Calculated properties

| Formula | Space group | Case | Method | Quadrupole coupling eQVzz/h of ²⁵Mg [MHz] | Net spin on the atom (in its Voronoi cell) [electrons] |
|---|---|---|---|---|---|
| MgO | Fm-3m | vanadium (V, which isn't a vacancy) on Mg's site, charge +2, spin 1/2, about D4h symmetry, nucleus: Mg with 6 O at 2.06 to 2.13 Å, 3.01 Å from the atom with the most spin, mean of 4 alike | DD-PBE0 on HSE06 geometries | -1.61 | 0.001 |